Simulation summary

According to anisotropic Eliashberg theory in PBEsol, AgBe4Li [F-43m] has an anisotropic Eliashberg Tc of 0.0 K.

At the anisotropic Eliashberg theory in PBEsol level, AgCu4Ti [F-43m] shows an anisotropic Eliashberg Tc of 4.3 K.